crystal	symmetry	case	functional	remark	result
AlSc	Pm-3m	isolated [110] wire in vacuum, 0.64 nm in diameter,, 8-atom Al4Sc4 repeat unit, axial transport at 300 K	RPBE on rescaled r²SCAN geometries	not checked against measurements	ballistic conductance (Fermi level shifted by -0.2 eV) 4.55 G₀; ballistic conductance (Fermi level shifted by -0.1 eV) 4.52 G₀; ballistic conductance (Fermi level shifted by +0.1 eV) 3.69 G₀; ballistic conductance (Fermi level shifted by +0.2 eV) 3.32 G₀
undercoordinated As with one dangling bond, two bonds to Ga and one to Al near the interface of Al2O3-capped, As-terminated GaAs(001)	-	1.0 Å into the GaAs from interface 2, the lower As-terminated (001) face of GaAs against Al2O3, total charge 0, reaction: As• + NH3 → As-NH2 + H	r²SCAN+rVV10 + transition-state theory with a kT/h prefactor	one path at one site in one model; the released atom ends up bonded, not free; not checked against measurements	log10 of the zero-point-corrected forward rate per second (at 125 °C) -2.5; log10 of the zero-point-corrected forward rate per second (at 400 °C) 4.0; log10 of the zero-point-corrected reverse rate per second (at 125 °C) -5.0; log10 of the zero-point-corrected reverse rate per second (at 400 °C) 2.6